Formula; Symmetry; Case; Functional; Lowest optical phonon at the zone centre (negative if imaginary) [cm⁻¹]
monoclinic F; C2/m, No. 12; under an applied pressure of 3 GPa; PBEsol+D3(BJ); 134.9
BaPdZn2; R-3m; -; DFT-PBEsol; 52.74